Simulation summary

r²SCAN predicts that MoS₃ [Imma, No. 74] ((001) biaxial strain, ε_∥ = +2%, ε_⊥ = 0) has a lowest optical phonon at the zone centre (negative if imaginary) of -160.3 cm⁻¹.
r²SCAN gives Co3RuGeSi3 [R3] a lowest optical phonon at the zone centre (negative if imaginary) of 122.1 cm⁻¹.
HSE06 predicts that ZnVO₃ [Cmcm, No. 63] has a lowest optical phonon at the zone centre (negative if imaginary) of 90.36 cm⁻¹.
LDA predicts that Zr₂RuHg [P4/mmm, No. 123] has a lowest optical phonon at the zone centre (negative if imaginary) of 91.63 cm⁻¹.
HSE06 gives MgMo₂O₄ [Fd3̄m, No. 227] (at a pressure of 9 GPa) a lowest optical phonon at the zone centre (negative if imaginary) of -729.0 cm⁻¹.
PBEsol predicts that Au₆In [P4/mmm, No. 123] has a lowest optical phonon at the zone centre (negative if imaginary) of 46.09 cm⁻¹, a resistivity from phonons at 300 K (in the basal plane) of 12.03 μΩ cm, a resistivity from phonons at 300 K (along c) of 10.85 μΩ cm, an electron-phonon coupling constant λ of 0.370 and an electrons' mean free path at 300 K of 12.08 nm.
PET-OMat-S (machine-learned potential) predicts that Cu₂Al₃ [P3̄m1, No. 164] has a lowest optical phonon at the zone centre (negative if imaginary) of 118.0 cm⁻¹.
PBEsol gives FrRbAg2Te2 [P-3m1] a lowest optical phonon at the zone centre (negative if imaginary) of 34.77 cm⁻¹.